{"compound": "4H-SiC with an a-BScO₃ overlayer", "method": "r2SCAN with hybrid band edges", "remark": "a learned potential made the glass", "hole barrier [eV]": 2.80}
{"compound": "AlN(10-10) (P6₃mc) with a VH₂(111) (Fm-3m) overlayer", "method": "r2SCAN+rVV10 with HSE06 band edges", "remark": "this method failed a lab check: a barrier's change between two metals on one substrate", "electron barrier [eV]": 2.77, "hole barrier [eV]": 2.88}
{"compound": "Nb₂O₅(100) (C2/c) deposited on Ba₃As₂O₈(0001) (R-3m)", "method": "r2SCAN+rVV10 with HSE06 band edges", "valence offset (film less substrate) [eV]": -0.70, "conduction offset (film less substrate) [eV]": -2.86}
{"compound": "CuAlTe₂(001) (I-42d) deposited on CdZnTe₂(001) (P-4m2) [zincblende (100)]", "method": "r2SCAN+rVV10", "remark": "not checked against measurements", "valence offset (film less substrate) [eV]": 0.52, "conduction offset (film less substrate) [eV]": 0.96}
{"compound": "La-ended La₂SiO₅(010) covered by Mo(110)", "method": "r2SCAN+rVV10 with HSE06 band edges", "electron barrier [eV]": 2.02}
{"compound": "Ga in place of Si at the interface of C54-TiSi2(311) on Si(111)", "system": "1.3×10¹⁴ per cm²", "method": "DFT-r2SCAN", "remark": "an idealized interface; this method failed its lab check", "shift of the electron barrier (doped less clean) [eV]": 0.16}
{"compound": "GaN with an a-Y₀.₆Zr₀.₄O₁.₇ overlayer", "method": "dielectric-dependent PBE0", "remark": "a learned potential made the glass", "calculated insulator gap [eV]": 5.832}
{"compound": "Sr₂Nb₅O₉(001) (P4/mmm) deposited on FeRh(100) (Pm-3m)", "method": "r2SCAN+rVV10", "work of separation [J/m²]": 2.57, "shortest distance across [Å]": 1.99, "contact potential [eV]": -0.51}
{"compound": "TiN(001) on TiSi-ended Ti5Si3(10−11) (Mn5Si3 structure)", "method": "r2SCAN+rVV10", "work of separation [J/m²]": 1.85, "work of adhesion (at most twice the metal's surface energy) [J/m²]": 1.85, "contact angle [degrees]": 88, "spacing [Å]": 1.93}
{"compound": "Fm-3m Au(111) on P63/mmc Li3As(0001)", "method": "r2SCAN+rVV10", "shortest distance across [Å]": 2.49, "interface dipole [eV]": 2.59}
{"compound": "RhPb₂/F-terminated diamond(001) metal-semiconductor junction", "method": "DFT-r2SCAN", "interface energy [J/m²]": -3.89}
{"compound": "PtCoO₂/β-Ga₂O₃(001) metal-semiconductor junction", "method": "DFT-r2SCAN", "interface energy [J/m²]": 0.67}
{"compound": "TaN(10-11) (P-62m) deposited on BaSiN₂(010) (Cmce)", "method": "r2SCAN+rVV10", "shortest distance across [Å]": 2.95, "interface dipole [eV]": 2.21}
{"compound": "BaO-ended BaSnO₃(001) covered by NiAl(110)", "method": "r2SCAN+rVV10", "spacing [Å]": 2.73}
{"compound": "PtGe/GaP(110) metal-semiconductor junction", "method": "DFT-r2SCAN", "interface energy [J/m²]": 0.67}
{"compound": "Ir₃Si₄(100) (Pnma) deposited on CaSO₄(001) (Cmcm)", "method": "r2SCAN+rVV10", "shortest distance across [Å]": 1.83, "interface dipole [eV]": 1.49}
{"compound": "Aea2 Si2CN4(100) on Fm-3m Au(111)", "method": "r2SCAN+rVV10", "remark": "an idealized interface; this method failed its lab check", "inverse interface capacitance with relaxed ions [m²/F]": -1.8, "added equivalent oxide thickness with relaxed ions [Å]": -0.6}
{"compound": "HfO₂(010) (Pbca) deposited on Sc₄C₃(100) (I-43d)", "method": "r2SCAN+rVV10", "shortest distance across [Å]": 1.98}
{"compound": "RhSi/InP(001) metal-semiconductor junction", "method": "r2SCAN with HSE06 band edges", "remark": "this method failed a lab check: a barrier's change between two contacts on one III–V crystal; this method failed a lab check: a barrier's change between two nitrides or other such compounds on Si or Ge", "electron barrier [eV]": 0.36, "hole barrier [eV]": 0.98}
{"compound": "Sr₂TiO₄(001) (I4/mmm) deposited on PtP₂(100) (Pa-3)", "method": "r2SCAN+rVV10", "work of separation [J/m²]": 1.20, "shortest distance across [Å]": 1.63, "interface dipole [eV]": -4.22}
{"compound": "Sr₂NI(11-20) (R-3m) with a FeRh(100) (Pm-3m) overlayer", "method": "r2SCAN+rVV10 with HSE06 band edges", "remark": "this method failed a lab check: a barrier's change between two metals on one substrate", "electron barrier [eV]": 1.32, "hole barrier [eV]": 1.48}
{"compound": "BaSrTi₂O₆(100) (I4mm) [perovskite (110)] deposited on SiGe(110) (F-43m)", "method": "r2SCAN+rVV10 with HSE06 band edges", "valence offset (film less substrate) [eV]": -3.15, "conduction offset (film less substrate) [eV]": -0.85}
{"compound": "Fd-3m C(100) on Fm-3m Pd(100)", "method": "r2SCAN+rVV10", "remark": "an idealized interface; this method failed its lab check", "inverse interface capacitance with relaxed ions [m²/F]": -2.0, "added equivalent oxide thickness with relaxed ions [Å]": -0.7}
{"compound": "La₂O₃(110) (Ia-3) deposited on Au(110) (Fm-3m)", "method": "r2SCAN+rVV10", "remark": "an idealized interface; this method failed its lab check", "inverse interface capacitance with frozen ions [m²/F]": 0.2, "added equivalent oxide thickness with frozen ions [Å]": 0.1}